DFT results

Compound	Space group	System	Functional	Remark	Result
Zr3Hf4N7	C2/m	neutral N monovacancy (V_N) (site 4 of 4), 42-atom cell, from the pure elements	HSE06	doubtful: it includes the strain energy of another functional's geometry	formation energy 3.38 eV
Zn40Fe4TiZr	F-43m	-	SevenNet-0 (machine-learned potential)	-	shear modulus (Hill average) 24.66 GPa; Young's modulus (Hill average) 68.18 GPa; highest zone-centre vibration of the computed cell 280.8 cm⁻¹; energy of mixing from ZrFe2Zn20 and TiFe2Zn20 in the Fd-3m structure -0.868 meV/atom; Poisson's ratio (Hill average) 0.383; longitudinal speed of sound in a polycrystal 4.197 km/s
Nb3Te	Pm-3n	-	PET-OMAD-S (machine-learned potential)	-	formation energy -0.23 eV per atom
Al2Cs2P2S	C2/m	-	HISS+SOC	-	calculated smallest direct gap 3.149 eV; hole mass (harmonic mean over directions) 0.628 m_e
ZnAg2SiTe4	I-42m	Sb at the Si position (Sb_Si), 1 in 5	PBEsol	doubtful: the moment doesn't fit the electron count, so bands are partly filled on this k-mesh	calculated widest gap near the Fermi level 0.390 eV; calculated gap between filled and empty levels 0.000 eV
Ta3Mo	Fm-3m	neutral Ta vacancy (next to 8 Ta), 32-atom cell	TPSS	-	density of states within about 0.4 eV of the Fermi level 1.103 states/eV per atom
Bi2SO6	C2/c	-	HSE06	-	calculated band gap 4.11 eV
Ru4Mn4Ti4Zr3Hf	P-43m	-	MACE-MPA-0 (machine-learned potential)	-	formation energy -0.42 eV per atom